Simulation summary

[HSE06] Re8OsPt (space group Pm): calculated electronic band gap = 0.00 eV
[HSE06] Sr2SnGeO6 (space group I4/m): calculated electronic band gap = 3.06 eV
[r2SCAN] GaBP2 (space group I-42d): calculated electronic band gap = 1.19 eV
[PBEsol] V2CrFe (space group Fm-3m): calculated electronic band gap = 0.00 eV
[HSE06] BeRe2O8 (space group P-3m1): calculated electronic band gap = 5.02 eV
[DD-RSH-CAM] Mg7SiN6 (space group Ibam): calculated electronic band gap = 3.37 eV
[HSE06] Ga4As2S3 (space group Cmc21): calculated electronic band gap = 2.76 eV
[HSE06] Ag2CuAsS4 (space group C2): calculated electronic band gap = 1.48 eV
[HSE06] CuCdBeGaTe4 (space group I-4): calculated electronic band gap = 1.76 eV
[r2SCAN] Nb4MoGaAl2 (space group I4/mcm): calculated electronic band gap = 0.00 eV
[HSE06] vaterite-type ytterbium borate (space group C2/c): calculated electronic band gap = 4.66 eV
[PBE0] LuBeF5 (space group Pnma): calculated electronic band gap = 10.44 eV